Computed values

- Ta2NbV3Mn6 (Cmmm, orthorhombic), +1% isotropic strain within the (010) plane: PET-OMat-S (machine-learned potential) ΔE vs. the undeformed cell 2.702 meV per atom, average in-plane normal stress (+ tensile, − compressive) 3.277 GPa
- BeCd2Te3 (P3m1, trigonal), biaxially strained by +2.4% in the (0001) plane, cell otherwise fixed: r²SCAN wavenumber of the lowest-lying optical phonon at the Brillouin zone centre (negative if imaginary) 22.03 cm-1, ⟨ε_∞⟩ 7.338, mean long-wavelength refractive index 2.709
- V4Cr (R-3m, rhombohedral), external pressure of 12 GPa: HSE06 near-Fermi-level density of states (DOS, window half-width ≈ 0.2 eV) 0.848 states/eV per atom
- Ga2AlN3 (I-4m2, tetragonal), external pressure of 5 GPa: r²SCAN relative change in volume ΔV/V_0 -2.323 %